{"formula": "tetragonal NaHg2InS4", "sg": "I-42m, tetragonal", "xc": "G₀W₀@r²SCAN (with r²SCAN's spin-orbit coupling added)", "theoretical least direct gap by G0W0 with spin-orbit coupling [eV]": 1.76, "theoretical excess of the least direct gap over the band gap by G0W0 with spin-orbit coupling [eV]": 0.00}
{"formula": "chalcopyrite ZnGeAs2", "sg": "I-42d, tetragonal", "xc": "G₀W₀@r²SCAN (with r²SCAN's spin-orbit coupling added)", "theoretical least direct gap by G0W0 with spin-orbit coupling [eV]": 0.95, "theoretical excess of the least direct gap over the band gap by G0W0 with spin-orbit coupling [eV]": 0.00}
{"formula": "triclinic Bi5As11O23", "sg": "P1, triclinic", "xc": "G₀W₀@r²SCAN (with r²SCAN's spin-orbit coupling added)", "theoretical least direct gap by G0W0 with spin-orbit coupling [eV]": 3.47, "theoretical excess of the least direct gap over the band gap by G0W0 with spin-orbit coupling [eV]": 0.06}
{"formula": "orthorhombic Na3OF", "sg": "Pnma, orthorhombic", "xc": "G₀W₀@r²SCAN", "theoretical least direct gap by G0W0 with spin-orbit coupling [eV]": 4.71, "theoretical excess of the least direct gap over the band gap by G0W0 with spin-orbit coupling [eV]": 0.00}
{"formula": "Zn2AlAsSe2", "sg": "Imm2", "xc": "G₀W₀@r²SCAN (with r²SCAN's spin-orbit coupling added)", "theoretical least direct gap by G0W0 with spin-orbit coupling [eV]": 2.70, "theoretical excess of the least direct gap over the band gap by G0W0 with spin-orbit coupling [eV]": 0.00}
{"formula": "triclinic Cd4ZnBe3S8", "sg": "P1, triclinic", "xc": "G₀W₀@r²SCAN (with r²SCAN's spin-orbit coupling added)", "theoretical least direct gap by G0W0 with spin-orbit coupling [eV]": 3.75, "theoretical excess of the least direct gap over the band gap by G0W0 with spin-orbit coupling [eV]": 0.00}
{"formula": "tetragonal SiSe2", "sg": "I-42d, tetragonal", "xc": "G₀W₀@r²SCAN (with r²SCAN's spin-orbit coupling added)", "theoretical least direct gap by G0W0 with spin-orbit coupling [eV]": 4.07, "theoretical excess of the least direct gap over the band gap by G0W0 with spin-orbit coupling [eV]": 0.10}
{"formula": "Ba5In3HfTa3O18", "sg": "P1", "xc": "G₀W₀@r²SCAN (with r²SCAN's spin-orbit coupling added)", "theoretical least direct gap by G0W0 with spin-orbit coupling [eV]": 4.80, "theoretical excess of the least direct gap over the band gap by G0W0 with spin-orbit coupling [eV]": 0.15}
{"formula": "rhombohedral Ca2AlNbO6", "sg": "R-3, rhombohedral", "xc": "G₀W₀@r²SCAN (with r²SCAN's spin-orbit coupling added)", "theoretical least direct gap by G0W0 with spin-orbit coupling [eV]": 5.75, "theoretical excess of the least direct gap over the band gap by G0W0 with spin-orbit coupling [eV]": 0.10}
{"formula": "Li5GaAs2S", "sg": "I-4m2", "xc": "G₀W₀@r²SCAN (with r²SCAN's spin-orbit coupling added)", "theoretical least direct gap by G0W0 with spin-orbit coupling [eV]": 2.12, "theoretical excess of the least direct gap over the band gap by G0W0 with spin-orbit coupling [eV]": 0.00}
{"formula": "tetragonal SrZnAsH", "sg": "P4/nmm, tetragonal", "xc": "G₀W₀@r²SCAN (with r²SCAN's spin-orbit coupling added)", "theoretical least direct gap by G0W0 with spin-orbit coupling [eV]": 1.56, "theoretical excess of the least direct gap over the band gap by G0W0 with spin-orbit coupling [eV]": 0.00}
{"formula": "monoclinic Mg2RuCl6", "sg": "C2/m, monoclinic", "xc": "G₀W₀@r²SCAN (with r²SCAN's spin-orbit coupling added)", "theoretical least direct gap by G0W0 with spin-orbit coupling [eV]": 4.14, "theoretical excess of the least direct gap over the band gap by G0W0 with spin-orbit coupling [eV]": 0.00}
{"formula": "tetragonal WSeCl4", "sg": "I4, tetragonal", "xc": "G₀W₀@r²SCAN (with r²SCAN's spin-orbit coupling added)", "theoretical least direct gap by G0W0 with spin-orbit coupling [eV]": 3.30, "theoretical excess of the least direct gap over the band gap by G0W0 with spin-orbit coupling [eV]": 0.05}
{"formula": "YSiTe3", "sg": "P-1", "xc": "G₀W₀@r²SCAN (with r²SCAN's spin-orbit coupling added)", "theoretical least direct gap by G0W0 with spin-orbit coupling [eV]": 2.72, "theoretical excess of the least direct gap over the band gap by G0W0 with spin-orbit coupling [eV]": 0.32}
{"formula": "monoclinic RbAuSe3", "sg": "C2/c, monoclinic", "xc": "G₀W₀@r²SCAN (with r²SCAN's spin-orbit coupling added)", "theoretical least direct gap by G0W0 with spin-orbit coupling [eV]": 2.34, "theoretical excess of the least direct gap over the band gap by G0W0 with spin-orbit coupling [eV]": 0.24}
{"formula": "Be5CN2", "sg": "P63mc", "xc": "G₀W₀@r²SCAN", "theoretical least direct gap by G0W0 with spin-orbit coupling [eV]": 5.64, "theoretical excess of the least direct gap over the band gap by G0W0 with spin-orbit coupling [eV]": 2.33}